[RPBE//r2SCAN+rVV10] pristine (1-102) facet of α-Al2O3, etch step CH3F(g) → CH3 (on 1 O) + F (on 1 Al) (CH3F breaking its C-F bond), 1.22 nm² slab model (remark: not checked against measurements): Ea (from the adsorbed state) = 1.66 eV, transition-state energy relative to the separated reactants = 1.49 eV, reverse activation energy = 2.44 eV
[HSE06-D3(BJ)//r2SCAN+rVV10] (0001) surface of β-Si3N4 covered by 6.0 NH2 and 6.0 NH per nm², reaction N-H* + Cu(acac)2 → N-Cu(acac)* + Hacac (first ligand exchange), lateral cell area of 1.50 nm² (remark: r2SCAN+rVV10 missed its lab check on barriers; a higher saddle may lie on the way; the saddle covers only a later part of the step): Ea from the adsorbed state = 0.84 eV, transition-state energy relative to the separated reactants = -0.34 eV, overall reaction barrier, maximum energy rise from any state to a subsequent state, including product desorption = 1.47 eV
[HSE06-D3(BJ)//r2SCAN+rVV10] low-cristobalite SiO2(101) with 4.9 single silanol groups per square nanometre, reaction O-VO(OiPr)2* + H2O + H2O → O-VO(OH)(OiPr)* + iPrOH + H2O (co-reactant's ligand exchange; following O-H* + VO(OiPr)3 → O-VO(OiPr)2* + iPrOH; the grafted V is bonded to one O of the surface), lateral cell area of 1.63 nm² (remark: r2SCAN+rVV10 missed its lab check on barriers; a higher saddle may lie on the way): Ea from the adsorbed state = 0.97 eV, transition-state energy relative to the separated reactants = -0.35 eV, reverse barrier from the adsorbed products = 0.34 eV, overall reaction barrier, maximum energy rise from any state to a subsequent state, including product desorption = 1.73 eV
[HSE06-D3(BJ)//r2SCAN+rVV10] H/InN(0001), reaction AlCH3(g) + H* → AlH(CH3)* (insertion in a surface bond) at a surface In atom, 75% H coverage of the top-layer atoms, lateral cell area 1.30 nm² (remark: not checked against measurements; a carrier lies partly on the slab's underside; its electronic state is in doubt): Ea from the adsorbed state = 0.58 eV
[r2SCAN+rVV10] clean InP(110) slab, reaction Zn(C2H5)2(g) → ZnC2H5* + C2H5* (dissociative adsorption; ZnC2H5 goes to the P atom and C2H5 to the In atom) at two top atoms that face each other across a trough (bare In and bare P), lateral cell size 1.47 nm² (remark: this method missed its lab check on barriers): activation energy Ea measured from the adsorbed state = 0.26 eV, transition-state energy relative to the separated reactants = -0.93 eV, reverse activation energy = 0.20 eV, overall reaction barrier, taken as the largest uphill energy difference from any earlier to any later state = 0.26 eV
[RPBE//r2SCAN+rVV10] Si(111) with a monolayer of H (one on each outermost Si atom), etch step (*Si)GeI3 + H2O(g) → *SiH + GeI3(OH)(g) (H2O breaking the last Ge-Si back bond), 1.15 nm² slab model (remark: r2SCAN+rVV10 missed its lab check on barriers; a lower path may exist; a structure isn't fully relaxed): Ea (from the adsorbed state) = 1.76 eV, transition-state energy relative to the separated reactants = 1.80 eV, reverse barrier from the adsorbed products = 1.82 eV, effective barrier (largest energy rise from an earlier to a later state along the pathway, including desorption) = 1.80 eV
[r2SCAN+rVV10] (10-14) MgCl2, ligand transfer Cl* + Si(CH3)3(NMe2) → NMe2* + SiCl(CH3)3, which hands NMe2 to a top Mg atom (originally bonded to 5 Cl), A = 1.56 nm² per surface cell (remark: this method missed its lab check on barriers): Ea from the adsorbed state = 2.34 eV, transition-state energy relative to the separated reactants = 1.28 eV, reverse barrier from the adsorbed products = 0.17 eV
[RPBE//r2SCAN+rVV10] clean TiN(100), reaction SiH3(NiPr2) → SiH3* + NiPr2* (dissociative adsorption), lateral cell area of 1.16 nm² (remark: r2SCAN+rVV10 missed its lab check on barriers; its electronic state is in doubt): Ea from the adsorbed state = 1.38 eV, transition-state energy relative to the separated reactants = 1.73 eV, reverse activation energy = 0.06 eV, energetic span of the reaction path (largest rise from any state to a later one) = 1.73 eV
[rev-vdW-DF2//r2SCAN+rVV10] W(110) with its terrace covered by 0.9 Cl per nm², etch step *WO + *Cl → WOCl(g) (the W is an adatom, and takes Cl from the terrace), A = 1.13 nm² per surface cell (remark: not checked against measurements; a higher saddle may lie on the way; the saddle may be that of another motion): activation barrier = 0.20 eV, reverse barrier from the adsorbed products = 0.75 eV
[r2SCAN+rVV10] Ge(111) with a monolayer of F (one on each outermost Ge atom), etch step (*Ge)GeF3 + H2O(g) → *GeH + GeF3(OH)(g) (H2O breaking the last Ge-Ge back bond; once the site has reacted with 2 F2), 1.25 nm² slab model (remark: this method missed its lab check on barriers; a higher saddle may lie on the way; an adsorbed atom starts beneath the surface; other bonds change too): Ea (from the adsorbed state) = 0.95 eV, transition-state energy relative to the separated reactants = 0.09 eV, effective barrier (largest energy rise from an earlier to a later state along the pathway, including desorption) = 1.02 eV
[r2SCAN+rVV10] RuAl(110) with 6.0 Cl per nm² on its terrace, etch step *RuCl3 + *Cl → RuCl4(g) (the Ru is an adatom, and takes Cl from the terrace), A = 1.00 nm² per surface cell (remark: not checked against measurements; r2SCAN+rVV10's magnetism here may be an artefact; the saddle may be that of another motion): activation barrier = 0.10 eV, reverse barrier from the adsorbed products = 0.26 eV
[r2SCAN+rVV10] otherwise H-covered Si(001)-2×1, reaction I* + H* → HI(g) (recombinative desorption) at neighbouring atoms of two dimers in one row (Si-I and Ge-H), 2.36 nm² cell (remark: this method missed its lab check on barriers; no saddle was found): activation energy = 2.97 eV
[HSE06-D3(BJ)//r2SCAN+rVV10] fivefold site of GaF3(01-12), ligand transfer F* + GeCl4 → Cl* + GeFCl3, which hands Cl to a top Ga atom (originally bonded to 5 F), A = 2.01 nm² per surface cell (remark: r2SCAN+rVV10 missed its lab check on barriers): Ea from the adsorbed state = 0.30 eV, transition-state energy relative to the separated reactants = -0.38 eV, reverse barrier from the adsorbed products = 0.21 eV
[RPBE//r2SCAN+rVV10] unmodified (001) face of monoclinic-phase HfO2, etch step Cl2(g) → Cl (on 1 Hf and 1 O) + Cl (on 2 Hf), with the surface's Hf-O formed, and Hf-O parted (Cl2 breaking its Cl-Cl bond), A = 1.06 nm² per surface cell (remark: not checked against measurements; a barrierless path may exist; a higher saddle may lie on the way; the saddle covers only a later part of the step; the saddle may be that of another motion; the surface is metastable, as it has a lower form): activation energy from the initial state = -0.02 eV, transition-state energy relative to the separated reactants = -0.39 eV, effective barrier, defined as the largest rise from any state to a later state = 0.00 eV
[PBE0-D3(BJ) on r2SCAN+rVV10 geometries] hydrogenated amorphous Si network (H12Si108) in which 10% of the atoms are H, reaction Si-H + CH3OH → Si-OCH3 + H2 of one molecule with one Si-H bond, attack on Si at one representative 1.5 Å bond, its nearest-neighbour distances being 1.50 Å to H and 2.38, 2.39 and 2.41 Å to Si, with the outgoing H attached to 1 Si (remark: barely checked against measurements; a learned potential made the glass; probably about 0.2 eV too low, to judge by coupled cluster on molecules): activation energy relative to the molecule's lowest-energy state next to the bond = 2.37 eV
[r2SCAN+rVV10] adsorbate-free InAs(110), reaction Sb(CH3)3(g) → Sb(CH3)2* + CH3* (dissociative adsorption; Sb(CH3)2 goes to the As atom and CH3 to the In atom) at two bonded surface atoms (bare In and bare As), lateral cell area of 1.57 nm² (remark: this method missed its lab check on barriers; a higher saddle may lie on the way): Ea from the adsorbed state = 1.97 eV, transition-state energy relative to the separated reactants = 0.94 eV, reverse activation energy = 1.98 eV
[HSE06-D3(BJ)//r2SCAN+rVV10] otherwise clean InSb(110) surface, reaction AsH2C(CH3)3(g) + CH3* → AsHC(CH3)3* + CH4(g) (exchange with a surface group; the molecule's H atom bonds to the surface group's C atom, and the rest of the molecule stays on the surface) at a surface In atom, neighbouring Sb site occupied by H, cell area 1.80 nm² (remark: not checked against measurements): Ea from the adsorbed state = 1.17 eV, transition-state energy relative to the separated reactants = -0.01 eV, reverse barrier from the adsorbed products = 1.43 eV
[RPBE//r2SCAN+rVV10] clean wurtzite ZnO(10-10) surface, reaction SiCl3* → SiCl2* + Cl* (further dissociation; following Si2Cl6 → SiCl3* + SiCl3*; the grafted Si is bonded to one O of the surface; SiCl3 = trichlorosilyl), lateral cell area of 1.34 nm² (remark: not checked against measurements): activation barrier = 0.39 eV, reverse activation energy = 1.34 eV
[RPBE//r2SCAN+rVV10] adsorbate-free GaAs(110), reaction PH3(g) → PH2* + H* (dissociative adsorption; PH2 goes to the Ga atom and H to the P atom) at two bonded surface atoms (bare Ga and bare P), lateral cell area of 1.35 nm² (remark: r2SCAN+rVV10 missed its lab check on barriers): Ea from the adsorbed state = 1.15 eV, transition-state energy relative to the separated reactants = 0.94 eV, reverse activation energy = 1.25 eV
[rev-vdW-DF2//r2SCAN+rVV10] fluorinated m-ZrO2 (-111) surface with 18.0 F per nm², etch step HCl(g) → Cl (on 1 Zr) + H (on 1 O), with the surface's Zr-F, Zr-F and Zr-F formed, and F-Zr, Zr-F and Zr-F parted (HCl splitting its H-Cl bond, starting over Zr and O), 1.33 nm² slab model (remark: not checked against measurements; a higher saddle may lie on the way; the saddle covers only a later part of the step; the surface is metastable, as it has a lower form): Ea (from the adsorbed state) = 0.98 eV, transition-state energy relative to the separated reactants = 0.68 eV, overall Ea (max. rise from any state to a later state) = 0.98 eV
[RPBE//r2SCAN+rVV10] bare 4H-SiC(11-20), etch step Br2(g) → Br (on 1 C and 1 Si) + Br (on 1 Si) (Br2 breaking its Br-Br bond), A = 1.07 nm² per surface cell (remark: not checked against measurements): Ea from the adsorbed state = 0.02 eV, transition-state energy relative to the separated reactants = -0.68 eV, reverse activation energy = 0.49 eV
[RPBE//r2SCAN+rVV10] Ru(10-10) with its terrace covered by 1.1 Cl per nm², etch step *RuOCl2 + *Cl → RuOCl3(g) (the Ru is an adatom, and takes Cl from the terrace), A = 0.92 nm² per surface cell (remark: not checked against measurements; its electronic state is in doubt; r2SCAN+rVV10's magnetism here may be an artefact): activation barrier = 0.52 eV, reverse barrier from the adsorbed products = -0.05 eV
[RPBE//r2SCAN+rVV10] otherwise clean AlN(10-10) surface, reaction GaCl3(g) + NH2* → NH(GaCl2)* + HCl(g) (exchange with a surface group; the two bonds swap partners) at a surface Al atom, neighbouring N site occupied by H, cell area 1.23 nm² (remark: not checked against measurements; the reference surface relaxed to a lower form; the saddle covers only part of the step; the surface rearranged as it relaxed): Ea from the adsorbed state = 2.13 eV, transition-state energy relative to the separated reactants = -0.20 eV, overall reaction barrier, maximum energy rise from any state to a subsequent state, including product desorption = 2.39 eV
[rev-vdW-DF2//r2SCAN+rVV10] otherwise chlorine-covered germanium (001)-(2×1) surface, reaction F* + H* → HF(g) (recombinative desorption) at the two atoms of one dimer (Ge-F and Sn-H), lateral cell area of 2.56 nm² (remark: r2SCAN+rVV10 missed its lab check on barriers): activation barrier = 1.38 eV, reverse barrier from the adsorbed products = 1.21 eV
[rev-vdW-DF2//r2SCAN+rVV10] clean GaP(110), etch step CH3Cl(g) → CH3 (on 1 P) + Cl (on 1 Ga) (CH3Cl breaking its C-Cl bond), A = 1.25 nm² per surface cell (remark: not checked against measurements): Ea from the adsorbed state = 0.65 eV, transition-state energy relative to the separated reactants = 0.16 eV, reverse activation energy = 1.81 eV, effective barrier, defined as the largest rise from any state to a later state = 0.65 eV
[RPBE//r2SCAN+rVV10] clean GaN(000-1)-(2×2) with Ga adatoms, reaction NH2N(CH3)2(g) → NH2* + N(CH3)2* (dissociative adsorption; NH2 goes to the N rest atom and N(CH3)2 to the Ga adatom) at an adatom and the nearest rest atom (bare Ga and bare N), lateral cell area of 1.05 nm² (remark: r2SCAN+rVV10 missed its lab check on barriers): Ea from the adsorbed state = 1.37 eV, transition-state energy relative to the separated reactants = 0.31 eV, reverse activation energy = 2.06 eV
[rev-vdW-DF2//r2SCAN+rVV10] otherwise hydrogen-covered germanium (001)-(2×1) surface, reaction Ge2H6(g) → GeH3* + GeH3* (dissociative adsorption; GeH3 goes to the Ge atom and GeH3 to the P atom) at the two atoms of one dimer (bare Ge and bare P), lateral cell area of 2.56 nm² (remark: r2SCAN+rVV10 missed its lab check on barriers): Ea from the adsorbed state = 0.66 eV, transition-state energy relative to the separated reactants = 0.35 eV, reverse activation energy = 0.99 eV, energetic span of the reaction path (largest rise from any state to a later one) = 0.66 eV